BaMnCoP2, (100)-oriented film, ~8 Å thick, outermost Mn replaced by Ni
functional: r2SCAN
remark: doubtful
density of states within about 0.2 eV of the Fermi level: 0.404 states/eV per atom
spin polarisation near the Fermi level: -20.72 %
largest spin moment on one atom: 2.902 μB

Ni3Au2CuSn6(11-20) surface [P-31m], 10.6-Å-thick slab
functional: PBEsol
density of states within about 0.2 eV of the Fermi level: 0.581 states/eV per atom

BaRh2Ge2(101) surface [I4/mmm], 11.8-Å-thick slab
functional: LDA
density of states within about 0.2 eV of the Fermi level: 0.624 states/eV per atom

ordered InP0.4Sb0.6(010) surface [Immm], 5.8-Å-thick slab
functional: BEEF-vdW
density of states within about 0.2 eV of the Fermi level: 0.616 states/eV per atom

Ti5NbIr6(010) surface [Immm], 10.5-Å-thick slab
functional: r2SCAN+SOC
density of states within about 0.2 eV of the Fermi level: 0.557 states/eV per atom

UBiTe(100) surface [P4/nmm], 10.9-Å-thick slab
functional: HSE06
density of states within about 0.2 eV of the Fermi level: 0.261 states/eV per atom
spin polarisation near the Fermi level: 58.17 %
largest spin moment on one atom: 2.666 μB

Ta2W3S10 [Cm], two-dimensional crystal, number of layers: 1
functional: rVV10
density of states within about 0.2 eV of the Fermi level: 0.351 states/eV per atom

Y2GeAs [Cmcm]
functional: mBEEF
density of states within about 0.2 eV of the Fermi level: 0.317 states/eV per atom

CsCl-type TmCd(110) surface, 5.2-Å-thick slab
functional: r2SCAN
density of states within about 0.2 eV of the Fermi level: 2.944 states/eV per atom
spin polarisation near the Fermi level: -72.82 %
largest spin moment on one atom: 1.475 μB

AuIn6Bi2(100) surface [P2/m], 13.4-Å-thick slab
functional: MS1
density of states within about 0.2 eV of the Fermi level: 0.429 states/eV per atom

Ga3Bi(0001) surface [P63/mmc], 11.5-Å-thick slab
functional: WC
remark: doubtful
density of states within about 0.2 eV of the Fermi level: 0.464 states/eV per atom

C54 titanium digermanide(001) surface, 4.4-Å-thick slab
functional: r2SCAN+rVV10
density of states within about 0.2 eV of the Fermi level: 0.588 states/eV per atom

TiMn2Ga5 [I4/mmm], (100) surface, 3.8 Å film
functional: PBEsol+SOC
density of states within about 0.2 eV of the Fermi level: 1.118 states/eV per atom
largest spin moment on one atom: 3.243 μB
largest orbital moment on one atom, in size: 0.011 μB

YPtAu2(100) surface [I4/mmm], 4.1-Å-thick slab
functional: r2SCAN
remark: doubtful
density of states within about 0.2 eV of the Fermi level: 0.549 states/eV per atom

Ti5Nb(110) surface [Amm2], 7.8-Å-thick slab
functional: HSE06
density of states within about 0.2 eV of the Fermi level: 0.688 states/eV per atom

La2NiGa6(311) surface [Fm-3m], 10.6-Å-thick slab
functional: PBEsol
density of states within about 0.2 eV of the Fermi level: 0.444 states/eV per atom